Calculated properties

formula & case & theory & remark & result \\
\hline
polar Pca2₁ ZrO$_{2}$ with cation-site Sc and anion-site Cl fractions of 3.12% and 1.56% respectively & 0 GPa, Zr$_{31}$ScO$_{63}$Cl quasirandom supercell, single configuration & HSE06 & not checked against measurements & cell parameter a 5.283 Å; cell parameter b 5.070 Å; c lattice parameter 5.095 Å \\
Ga-doped rocksalt AlN with 8.33% of the cation sites substituted & 0 GPa, Al$_{44}$Ga$_{4}$N$_{48}$ quasirandom supercell, single configuration & r²SCAN & - & cell parameter a 4.055 Å \\
anatase TiO2 & (101) film at -1% biaxial strain, space group C2/m, the ideal anatase cell's axes & LDA & not checked against measurements & lattice parameter along the a axis 3.764 Å; unit-cell edge length b 3.705 Å; unit cell parameter c 9.411 Å; cell volume per formula unit 32.80 Å^3; greatest deviation of any interaxial angle from 90° 1.0 ° \\
Ca-doped polar orthorhombic HfO$_{2}$ (Pca2₁) with Ca on 6.25% of cation sites and charge-compensating vacancies on 3.12% of O sites & (111) thin film under 0% biaxial strain, one quasirandom Hf$_{30}$Ca$_{2}$O$_{62}$ supercell & LDA & not checked against measurements & cell parameter a 5.186 Å; cell parameter b 4.982 Å; c lattice parameter 5.042 Å \\